Simulation summary

SevenNet-0 (machine-learned potential) predicts that monoclinic In8N2AsP3Sb2 (space group #5) has an energy of formation of 0.01 eV/atom. HSE06 hybrid DFT predicts that rhombohedral Cs4BeAsP (space group #160) has a calculated smallest direct gap of 1.862 eV and a hole mass (harmonic mean over directions) of 1.250 m_e. HSE06 hybrid DFT gives Sn3GeO8 (space group Immm) (-2.4% biaxial strain in the (001) plane) (remark: doubtful: two programs disagree under PBEsol) an energy relative to the unstrained cell of 27.32 meV/atom. CHGNet 0.3.0 (machine-learned potential) predicts that KBe4As3 (space group P4/mmm) has a shear modulus (Hill average) of 11.35 GPa, a Young's modulus (Hill average) of 30.82 GPa, an elastic constant C11 of 67.90 GPa, an elastic constant C12 of 24.81 GPa, an elastic constant C13 of 26.80 GPa and an elastic constant C33 of 41.52 GPa. r²SCAN+D3(BJ) gives orthorhombic CBrN (space group #59) an energy of formation of 0.38 eV/atom. Measurements on it find a formation enthalpy of 33.58 kcal/mol (298 K). OFR2 gives Nb3Ru (space group Cmcm) (+2% biaxial strain in the (001) plane) a density of states within about 0.2 eV of the Fermi level of 0.608 states/eV per atom. N12 predicts that monoclinic Hg2Cd2S2TeSe (space group #8) (Cm order) (remark: doubtful: it includes the strain energy of another functional's geometry) has an energy relative to the R3m order of -11.45 meV/atom. DFT (PBEsol) predicts that tetragonal Ti2InSi (space group #123) (on the lattice of Ti2InGa) has a bulk modulus of 105 GPa. r2SCAN meta-GGA gives tetragonal MgB2SiN4 (space group #121) a density of 3.347 g/cm³, a mean distance to the nearest neighbour of 1.700 Å, a lattice constant a of 4.004 Å, a lattice constant c of 8.049 Å and a mean distance from the B site to its 4 nearest neighbours of 1.656 Å. HSE06 hybrid DFT gives tetragonal SrCu2O2 (space group #141) (+2.25% uniaxial strain along [110], other dimensions held) a mean distance to the nearest neighbour of 1.973 Å, a shortest distance from O to its first shell of neighbours of 1.849 Å and a longest distance from O to its first shell of neighbours of 1.849 Å. rev-vdW-DF2 predicts that monoclinic Ag7Pb3 (space group #12) has a density of states within about 0.2 eV of the Fermi level of 0.316 states/eV per atom. HSE06+BSE gives monoclinic ZnTaVO6 (space group #8) a binding energy of the lowest direct exciton of 1.107 eV, an energy of the lowest bright exciton of 3.442 eV and a refractive index at 589 nm with excitons of 2.252.